Calculated properties

Compound & Space group & System & Method & Remark & Result \\
\hline
chalcopyrite GaAgS2 & - & free carriers (electrons) & HSE06 with spin–orbit coupling & - & Seebeck coefficient at 300 K (doping 1e+18 per cm³) -284 μV/K; Seebeck coefficient at 300 K (doping 1e+19 per cm³) -114 μV/K; Seebeck coefficient at 300 K (doping 1e+20 per cm³) -30 μV/K \\
CeSe2S & No. 11 & T = 300 K & r²SCAN+rVV10 & - & median free path (heat carriers) 16 nm; median speed (heat carriers) 1.6 km/s; median lifetime (heat carriers) 9.7 ps \\
In2NiBiO6 & No. 146 & - & r²SCAN+U & without LO-TO splitting & highest zone-center phonon 582 cm⁻¹ \\
CsClO4 & Pnma & holes & r²SCAN with spin–orbit coupling & The holes are so heavy that they may hop rather than move in bands, which the calculation assumes & highest power factor over relaxation time (300 K) 3.8 ×10¹⁰ W/(m K² s); highest power factor over relaxation time (600 K) 3.5 ×10¹⁰ W/(m K² s); highest power factor over relaxation time (900 K) 2.9 ×10¹⁰ W/(m K² s) \\